DFT results

compound; symmetry; case; theory; remark; result
VB; P21/m; -; PBEsol+DMFT; -; "largest lasting moment of a d shell in the paramagnet 0.054 μB; largest instantaneous moment of a d shell 1.765 μB; mass enhancement of the quasiparticles 1.178"
Ba2 Cu1 O7 Si2; #113; nitrogen atom occupying an oxygen lattice site (NO) (site 1 of 3), 1 of 28 replaced; PBEsol+DMFT; -; "largest lasting moment of a d shell in the paramagnet 0.964 μB; largest instantaneous moment of a d shell 0.988 μB"
Al1 Mn1 Pt1 Ti1; #216; silver atom occupying a platinum lattice site (AgPt), 1 of 8 replaced; PBEsol+DMFT; -; "largest lasting moment of a d shell in the paramagnet 0.288 μB; largest instantaneous moment of a d shell 1.803 μB"
15R-silicon carbide; -; ruthenium atom occupying a silicon lattice site (RuSi) (site 2 of 5), 1 of 20 replaced; PBEsol+DMFT; -; "largest lasting moment of a d shell in the paramagnet 0.000 μB; largest instantaneous moment of a d shell 1.396 μB"
Fe1 Ge4 La2 Ni1; #38; -; PBEsol+DMFT; -; "largest lasting moment of a d shell in the paramagnet 1.254 μB; largest instantaneous moment of a d shell 2.048 μB"
As4 La2 Mn1 Pt3; #115; neutral platinum antisite on the arsenic site (PtAs) (site 3 of 3), 30-atom supercell; PBEsol+DMFT; not the ground state; "largest lasting moment of a d shell in the paramagnet 3.603 μB; largest instantaneous moment of a d shell 3.737 μB"
Co1 Fe1 Ga1 Rh1; #216; (110) surface plane, d_slab = 4.1 Å; PBEsol+DMFT; -; "largest lasting moment of a d shell in the paramagnet 2.801 μB; largest instantaneous moment of a d shell 2.949 μB"
Li2RuBr6; P-31m; sheet, 2 layers; PBEsol+DMFT; -; "largest lasting moment of a d shell in the paramagnet 1.766 μB; largest instantaneous moment of a d shell 2.157 μB"
Ta2VRu5; Pbam; Hf substituting for V, 1 in 4; PBEsol+DMFT; -; "largest lasting moment of a d shell in the paramagnet 0.102 μB; largest instantaneous moment of a d shell 1.763 μB"
L12 VNi3; Pm-3m; -; PBEsol+DMFT; -; "largest lasting moment of a d shell in the paramagnet 0.996 μB; largest instantaneous moment of a d shell 2.085 μB; mass enhancement of the quasiparticles 1.733"
BaMnPF; P4/nmm; (100) surface, 3.9 Å film; PBEsol+DMFT; -; "largest lasting moment of a d shell in the paramagnet 4.517 μB; largest instantaneous moment of a d shell 4.571 μB"
B2 Fe5 Hf1; #71; -; PBEsol+DMFT; -; "largest lasting moment of a d shell in the paramagnet 1.475 μB; largest instantaneous moment of a d shell 2.172 μB"